Crystal & Case & Theory & Remark & QCC C_Q for In-115 [MHz] & η (EFG) \\
\hline
amorphous form of InGaZnO4 & In atom (bonded to 6 O; 3.17 Å from the defect) at an O vacancy (charge +2; the missing O was bonded to 1 In and 3 Zn; nearest metals Zn at 2.0 Å, Zn at 2.1 Å, In at 2.3 Å, Zn at 2.6 Å and In at 3.2 Å) & r2SCAN meta-GGA & such values missed their lab check, which had only other elements; a learned potential made the glass & -132 & 0.54 \\